DFT results

Compound; Symmetry; Case; Functional; Remark; Result
monoclinic ordered PtSn₀.₅Si₀.₅; P2₁/m, No. 11; keeping the Pt₂GaSi lattice; GGA-PBEsol; -; density of states within about 0.2 eV of the Fermi energy 0.286 states/eV per atom
tetragonal LaBi; P4/mmm, No. 123; 3 GPa; LDA; -; density of states within about 0.2 eV of the Fermi energy 0.490 states/eV per atom
fluorite-type PbO₂; -; -; r²SCAN; -; "density of states within about 0.2 eV of the Fermi energy 0.254 states/eV per atom; average Fermi velocity 2.117 10⁵ m/s; energy relative to the rutile phase 117.1 meV per atom"
tetragonal Ti₄NiAu₃; P4/mmm, No. 123; -; WC; -; density of states within about 0.2 eV of the Fermi energy 1.311 states/eV per atom
orthorhombic NbV₂Ge₆; C222, No. 21; -1.5% biaxial strain parallel to (010); optB88-vdW; -; density of states within about 0.2 eV of the Fermi energy 0.541 states/eV per atom
tetragonal Au₂CuPbTe₄; I4̄2m, No. 121; -; HSE12; -; density of states within about 0.2 eV of the Fermi energy 0.361 states/eV per atom
AgTeS2; Pmn21; -1% biaxial strain in the (010) plane; LDA; doubtful: the average over energy may be far from the value at the Fermi level itself, and can even change the other way; density of states within about 0.2 eV of the Fermi energy 0.224 states/eV per atom
tetragonal LaPtPdIn₂; P4/nmm, No. 129; -; r²SCAN; doubtful: it relaxed to a cell whose proportions differ from the given one's by over 8%; density of states within about 0.2 eV of the Fermi energy 0.699 states/eV per atom
orthorhombic Ag₃Sn; -; -; HISS; -; density of states within about 0.2 eV of the Fermi energy 0.209 states/eV per atom
V2RhPd; P4/mmm; -; GW (G0W0@PBE); -; "density of states within about 0.2 eV of the Fermi energy 0.826 states/eV per atom; average Fermi velocity 4.142 10⁵ m/s"
FePd2Ga; P4/mmm; -; LDA; -; "density of states within about 0.2 eV of the Fermi energy 1.042 states/eV per atom; average Fermi velocity 1.917 10⁵ m/s; degree of spin polarisation around E_F -85.07 %; VRH shear modulus G 62.84 GPa; Young's modulus (Voigt–Reuss–Hill average) 170.6 GPa; elastic stiffness constant C11 247.3 GPa"
tetragonal V₂Pt₃; I4/mmm, No. 139; -; r²SCAN; -; density of states within about 0.2 eV of the Fermi energy 0.639 states/eV per atom